Calculated properties

* CoPS [Pmn21], -2% uniaxial strain along [100]: HSE06 hybrid DFT longest distance from P to its first shell of neighbours 2.221 Å, mean transverse strain 0.441 %
* Cs2Li4PSb [No. 25]: WC calculated band gap 0.62 eV
* Au3NbSe2STe [No. 8]: PET-OMat-S+D3(BJ) (machine-learned potential) shear modulus (Hill average) 15.63 GPa, Young's modulus (Hill average) 40.13 GPa, highest zone-centre vibration of the computed cell 353.6 cm⁻¹, energy of mixing from Au3NbSe3Te and Au3NbS3Te in the R3m structure -0.888 meV/atom, Poisson's ratio (Hill average) 0.284, longitudinal speed of sound in a polycrystal 2.589 km/s
* Pt3In [P63/mmc]: WC density of states within about 0.2 eV of the Fermi level 0.849 states/eV per atom